Computed values

r2SCAN on HSE06 geometries gives Ge on Al's site next to Si on Al's site in wurtzite AlN (P63mc) (charge -1, spin 1/2, about Cs symmetry, nucleus: N with 1 Si at 1.68 Å and 2 Al at 1.84 Å, 2.62 Å from the atom with the most spin) (remark: this charge is never the stable one) a ¹⁴N NQCC of 0.97 MHz and an atomic spin population (Voronoi partitioning) of 0.084 electrons. r2SCAN on HSE06 geometries gives a complex of C replacing N and the B vacancy in c-boron nitride (charge -1, spin 1/2, about Cs symmetry, nucleus: N with 4 B at 1.55 to 1.59 Å, 2.48 Å from the atom with the most spin, mean of 2 alike) a ¹⁴N NQCC of 0.05 MHz and an atomic spin population (Voronoi partitioning) of 0.028 electrons.